| formula | system | method | remark | log10 θ_eq of the intact molecule at 250 °C, neglecting reactions |
|---|---|---|---|---|
| TiN(111), with a full layer of O in the places of the next N, and H on one O in three | bis(acetylacetonato)dioxomolybdenum adsorbed, 1.62 nm² cell, gas at 10 Pa | transition-state theory on r2SCAN+rVV10 | not checked against measurements; includes a rearrangement of the surface | -0.3 |
| a-HfO2 (6.7 OH/nm²) | tetrakis(ethylmethylamido)hafnium adsorbed on a full inhibitor layer of ethanol (bound by EtOH + OH* → C2H5O* + H2O; 5.9 per nm²), 1.19 nm² cell, gas at 10 Pa | transition-state theory on rev-vdW-DF2//r2SCAN+rVV10 | not checked against measurements; crowded by its periodic images; one patch of a glass that a learned potential made; with estimated vibrations | -9.4 |
| methylated amorphous SiO2 with 2.8 × 10¹⁴ Si-CH3/cm² and 1.4 × 10¹⁴ OH/cm² (SiOCH model) | bis(hexafluoroacetylacetonato)copper adsorbed on a full inhibitor layer of (dimethylamino)trimethylsilane (bound by SiMe3(NMe2) + H* → SiC3H9* + C2H7N; 0.7 per nm²), 1.45 nm² cell, gas at 10 Pa | transition-state theory on r2SCAN+rVV10 | not checked against measurements; crowded by its periodic images; one patch of a glass that a learned potential made; the slab may have a lower form; with estimated vibrations | -5.7 |